C3 S1 Ti4 (P63/mmc) / r²SCAN+rVV10 / second-highest principal plasma energy divided by the highest 0.98 / total solar absorptance of a smooth, flat surface 47 % / visible light transmission (VLT) at 10 nm film thickness 34 % / −Re(ε)/Im(ε) at a wavelength of 1550 nm 0.00 / reflectivity at 1550 nm 64 % / reflectivity difference ΔR between polarisations at λ = 1550 nm 1 points
Co2GeSi (P21) / DFT-r2SCAN (remark: only rough, in a semimetal) / second-highest principal plasma energy divided by the highest 1
N1 Zn3 Zr3 (Fd-3m) / DFT-r2SCAN / second-highest principal plasma energy divided by the highest 1 / total solar absorptance of a smooth, flat surface 46 % / visible light transmission (VLT) at 10 nm film thickness 30 % / −Re(ε)/Im(ε) at a wavelength of 633 nm 0.01 / reflectivity at 633 nm 52 % / reflectivity difference ΔR between polarisations at λ = 633 nm 0 points
B3 Ni5 (I4/mcm) / DFT-r2SCAN / second-highest principal plasma energy divided by the highest 1 / total solar absorptance of a smooth, flat surface 36 % / visible light transmission (VLT) at 10 nm film thickness 28 % / −Re(ε)/Im(ε) at a wavelength of 350 nm 0.00 / reflectivity at 350 nm 35 % / reflectivity difference ΔR between polarisations at λ = 350 nm 1 points
Sc5S7 (C2/m) / DFT-r2SCAN / second-highest principal plasma energy divided by the highest 0.44 / total solar absorptance of a smooth, flat surface 74 % / visible light transmission (VLT) at 10 nm film thickness 80 % / −Re(ε)/Im(ε) at a wavelength of 633 nm 0.00 / reflectivity at 633 nm 20 % / reflectivity difference ΔR between polarisations at λ = 633 nm 5 points
Ta3W2 (I4/mmm) / r²SCAN+rVV10 / second-highest principal plasma energy divided by the highest 1 / total solar absorptance of a smooth, flat surface 36 % / visible light transmission (VLT) at 10 nm film thickness 22 % / −Re(ε)/Im(ε) at a wavelength of 1064 nm 1.63 / reflectivity at 1064 nm 84 % / reflectivity difference ΔR between polarisations at λ = 1064 nm 0 points
As6 Ir7 Mg4 (Im-3m) / DFT-r2SCAN / second-highest principal plasma energy divided by the highest 1 / total solar absorptance of a smooth, flat surface 53 % / visible light transmission (VLT) at 10 nm film thickness 23 % / −Re(ε)/Im(ε) at a wavelength of 300 nm 0.00 / reflectivity at 300 nm 41 % / reflectivity difference ΔR between polarisations at λ = 300 nm 0 points
Al4 Fe5 (I4/mmm) / DFT-r2SCAN / second-highest principal plasma energy divided by the highest 0.87 / total solar absorptance of a smooth, flat surface 39 % / visible light transmission (VLT) at 10 nm film thickness 26 % / −Re(ε)/Im(ε) at a wavelength of 633 nm 0.14 / reflectivity at 633 nm 53 % / reflectivity difference ΔR between polarisations at λ = 633 nm 5 points